{"formula": "RbYTe2O6", "sg": "Pnma", "xc": "PBE0", "computed band gap [eV]": 5.19}